DFT results

transition-state theory on optB88-vdW//r²SCAN+rVV10 run on amorphous TiO2 with 4.1 OH per nm², tetrakis(dimethylamido)hafnium adsorbed on a full inhibitor layer of aniline (bound by aniline + OH* → C6H6N* + H2O; 2.7 per nm²), less one molecule per cell,, 1.46 nm² cell (remark: not checked against measurements; one patch of a glass that a learned potential made; with estimated vibrations) finished: Arrhenius activation energy of molecular desorption at 250 °C = 2.35 eV, log10(k_des/s⁻¹) for molecular desorption at 150 °C = -5.1, log10(k_des/s⁻¹) for molecular desorption at 250 °C = 0.3, log10(k_des/s⁻¹) for molecular desorption at 350 °C = 3.9
LAK on r²SCAN geometries run on Ge (Fd-3m) with P on 0.463% of the Ge sites (2.0×10²⁰ cm⁻³), periodic array of neutral dopants, at the undoped r2SCAN lattice, no spin-orbit coupling, conduction band edge taken at L (remark: not checked against measurements) finished: band velocity renormalization v/v_undoped at the Fermi surface (corrected for Brillouin-zone folding) = 0.97, fraction of spectral weight remaining in the unfolded band at the Fermi surface (FS) = 92 %, P character of the band at the Fermi surface = 2.2 %, host band weight on the substitution site before doping (at the Fermi surface) = 0.5 %
r2SCAN run on amorphous indium gallium zinc oxide with an atomic ratio of In:Ga:Zn = 5:1:3, Zn atom (bonded to 4 O; 3.75 Å from the defect) at an O vacancy holding one H (charge +1; as H on metal; the missing O was bonded to 2 In and 1 Zn; nearest metals In at 2.1 Å, In at 2.1 Å, Zn at 2.2 Å, In at 3.2 Å and Zn at 3.2 Å) (remark: such values missed their lab check; a learned potential made the glass; the sign means little, as η is near 1) finished: ⁶⁷Zn NQCC (C_Q) = 15.4 MHz, quadrupolar asymmetry parameter ηQ = 0.91
LAK on r²SCAN geometries run on a-InGaZnO4 cooled at a rate of 3 × 10¹² K/s, In atom (bonded to 6 O at 2.15 to 2.34 Å), quenched, defect-free, sample ID 4 (remark: such values missed their lab check, which had only other elements; a learned potential made the glass; the sign means little, as η is near 1) finished: quadrupole coupling constant C_Q of ¹¹⁵In = 110 MHz